DFT results

Rb2Au3Tl in Pmma
functional: DFT-r2SCAN
ρλ along the worst axis: 136 ×10⁻¹⁶ Ω m²

B₂Ni₅P in I4/mcm
functional: DFT-r2SCAN
nearest-neighbour B–B distance: 1.82 angstrom
shortest Ni–B distance: 2.13 angstrom
shortest Ni–P distance: 2.28 angstrom

BiNi₄Sb₁₂ in Im3̄
functional: DFT-r2SCAN
calculated bandgap energy: 0.00 eV

C₅H₄MnN₂O₅ in P2₁
functional: r2SCAN+rVV10
single-crystal elastic constant C44: 10.0 GPa
single-crystal elastic constant C55: 19.5 GPa
single-crystal elastic constant C66: 11.4 GPa
single-crystal elastic constant C15: -11.7 GPa
single-crystal elastic constant C25: -6.8 GPa
single-crystal elastic constant C35: -6.1 GPa

C3BiH9 in P-1
functional: r2SCAN+rVV10
ratio of bulk to shear moduli (K/G): 2.33
longitudinal sound velocity: 2.03 km/s
shear-wave speed cs: 1.06 km/s
vm: 1.19 km/s
Debye temp.: 162 K
minimum lattice contribution to the thermal conductivity: 0.49 W/m-K

GeIr₂Ni in Fmmm
functional: DFT-r2SCAN
density of states at the Fermi level with spin-orbit coupling: 0.51 per eV per atom

H₂K₂O₅Ru in P2₁2₁2₁
functional: DFT-r2SCAN
linear pressure coefficient of Eg: -12.7 meV/GPa
calculated ∂Eg/∂(ln V): 0.39 eV
calculated V(∂Eg^dir/∂V): 0.29 eV
logarithmic volume derivative of the magnetic moment: 0.05
bulk modulus −V(∂P/∂V): 30.4 GPa

BiHgSb in C2/m
functional: r2SCAN+rVV10
lightness in the CIE L*a*b* color space: 96
CIELAB a* (+ red, − green): -1
color parameter b*: 3
C* value in CIELAB color space: 4